Within LDA, the orthorhombic Pd3In2Sb(110) surface in Cmcm, no. 63 (12.2 Å thick film) is found to have a DOS within ~0.2 eV of EF of 0.487 states/eV per atom.

Within WC, a neutral In vacancy in Sr2AuIn6 in P-3 (27-atom cell, from the pure elements) (remark: doubtful: it includes the strain energy of another functional's geometry) is found to have an E_form of 1.0 eV.

Within HSE12s, the cubic Co2GaGe(110) surface in Fm-3m, no. 225 (4.0 Å thick film) is found to have a calculated energy band gap of 0.0 eV.

Within HSE, the orthorhombic GaAlAs2(100) surface in Imm2, no. 44 (7.4 Å thick film) (remark: doubtful: this k-mesh is coarse for a metal) is found to have a vacuum work function of 5.7 eV.

Within PBEsol+D3, the orthorhombic InGa2As2Sb(100) surface in Imm2, no. 44 (6.3 Å thick film) is found to have an ionization potential (IP) of 4.7 eV.

Within r²SCAN, a neutral Na vacancy in Rb2NaP in P63/mmc (32-atom cell) is found to have an average outward breathing displacement of the defect's nearest neighbours of 0.174 angstrom and a maximum host-atom displacement of 0.252 angstrom.

the monoclinic Ag2CuIn4(110) surface in C2/m, no. 12 (8.1 Å thick film) was studied in HSE, where its vacuum work function equals 4.0 eV.

Cd substituting for Ti in Ba2TiNbO6 in Fm-3m (1 in 4) was studied in GGA-PBEsol, where its energy of substitution equals 5.1 eV.

Within PET-OMat-S (machine-learned potential), the (10-10) surface of Y6FeSn2 in P-62m (20.9 Å film) is found to have a surface energy σ of 0.9 J m-2.

Within PET-OMAD-S (machine-learned potential), hexagonal Sc4GaAlN2 in P-6m2, no. 187 is found to have a bulk modulus K of 103 GPa.

rhombohedral FrNa2Cu3P2 in R-3m, no. 166 was studied in HSE, where its calculated width of the largest electronic gap close to EF equals 1.169 eV and its calculated energy separation between the highest filled and lowest empty states equals 1.169 eV.

Within LDA, the point defect Ge_{Cu} in orthorhombic CaCu2O3 in Pmmn, no. 59 (1 of 16 replaced) is found to have a DOS within ~0.4 eV of EF of 0.294 states/eV per atom.

A 2D sheet of monoclinic MnPt2Se6 in C2/m, no. 12 (2L) was studied in rVV10, where its maximum local spin moment equals 3.033 μB.

Within PBEsol+DMFT, MoPd9Ag2 in P4/mmm is found to have a long-time d-shell moment in the paramagnet (maximum over sites) of 0.457 μB and a largest equal-time local magnetic moment of any d shell of 1.905 μB.

The point defect Al_{Pt} in hexagonal Y2PtSi3 in P6/mmm, no. 191 (1 of 4 replaced) was studied in LDA, where its DOS within ~0.4 eV of EF equals 0.311 states/eV per atom.

Within SCAN+rVV10, a (010)-oriented film of CaPb2Te3 (approximately 10 Å thick, with Sr on the outermost Ca sites) is found to have an ionization potential (IP) of 4.4 eV.

Within HSE, Co substituting for Pt in PtCu3 in Pm-3m (1 in 8) (remark: doubtful) is found to have a total spin magnetic moment of the cell of 1.982 μB.

The point defect Vac_{Pd}^0 (site 3 of 4) in tetragonal Mg2MoPd9 in P4/mmm, no. 123 (48-atom simulation cell) was studied in HSE12, where its DOS within ~0.4 eV of EF equals 0.377 states/eV per atom.

the tetragonal TiWN(110) surface in I4_1md, no. 109 (4.5 Å thick film) was studied in r2SCAN+SOC, where its DOS within ~0.2 eV of EF equals 0.833 states/eV per atom.

tetragonal Sr3TiRuO7 in I4mm, no. 107 was studied in r²SCAN (remark: doubtful), where its spin polarization near the Fermi level equals -68.66 %.

Within rVV10, the (101) surface of TiNb4Mo5 in P4/mmm (12.5 Å film) is found to have a vacuum work function of 4.1 eV.

Within GGA-PBEsol, the point defect Vac_{Ge}^0 in monoclinic Sn2GeSiO8 in P2/m, no. 10 (48-atom simulation cell) (remark: doubtful: the moment doesn't fit the electron count, so bands are partly filled on this k-mesh) is found to have a total spin magnetic moment of the cell of 3.639 μB and a maximum local spin moment of 0.445 μB.

Within r²SCAN, the point defect Fe_{In} (next to 2 N) in orthorhombic In5NAs4 in Imm2, no. 44 (1 of 15 replaced) is found to have a cell length a of 4.125 angstrom, a lattice parameter b of 20.93 angstrom, a length of lattice vector c of 5.773 angstrom, a mean dopant-site bond length (CN = 2) of 2.071 angstrom and a volume change per atom of -1.728 %.

the wolframite-type gallium niobate(001) surface (12.4 Å thick film) was studied in HSE, where its nearest-neighbor distance averaged over all atoms equals 1.888 angstrom, its vertical distance between the film's topmost and bottommost nuclei equals 11.52 angstrom and its separation of the closest pair of atoms equals 1.798 angstrom.

the tetragonal NaMg2InSe4(100) surface in I-42m, no. 121 (15.6 Å thick film) was studied in HISS, where its electron affinity χ equals 4.1 eV.

The point defect Vac_{Sb}^0 in monoclinic CsSnSb in C2/m, no. 12 (36-atom supercell, referenced to the pure elements) was studied in BEEF-vdW (remark: doubtful: it includes the strain energy of another functional's geometry), where its E_form equals 0.7 eV.

Sn substituting for Ga (site 2 of 3) in La2Rh3CuGa4 in P-4m2 (1 in 16) was studied in HSE, where its energy of substitution equals 0.2 eV.

Within PBEsol+DMFT, the trigonal Ni2AuInSb(11-20) surface in P3m1, no. 156 (8.5 Å thick film) is found to have a long-time d-shell moment in the paramagnet (maximum over sites) of 0.099 μB, a largest equal-time local magnetic moment of any d shell of 0.975 μB and a m*/m_band of 1.314.

Within HSE, the trigonal Fe7Co2(10-10) surface in P-3m1, no. 164 (13.7 Å thick film) is found to have a calculated energy band gap of 0.0 eV.

Within HSE, rhombohedral Y8AsP3Te4 in R-3m, no. 166 is found to have a DOS within ~0.4 eV of EF of 0.303 states/eV per atom.

The (110) surface of Nb8In in I4/mmm (13.9 Å film) was studied in PET-OMat-S (machine-learned potential), where its surface energy σ equals 2.2 J m-2.

Zr3Pd2NiAl3 in P-62m was studied in MACE-MPA-0 (machine-learned potential) (remark: doubtful: it relaxed to a cell whose proportions differ from the given one's by over 8%), where its ΔHf equals -0.7 eV per atom.